Simulation summary

compound  space group  theory  electrons per atom (filled shells, Ag 4d)  band centre from the Fermi level (filled shells, Ag 4d) [eV]  electrons per atom (filled shells, In 5s)  band centre from the Fermi level (filled shells, In 5s) [eV]  electrons per atom (filled shells, In 5p)  band centre from the Fermi level (filled shells, In 5p) [eV]
Ag4In5Ga2  P-1  r2SCAN  9.8  -5.20  1.3  -5.20  2.0  -3.45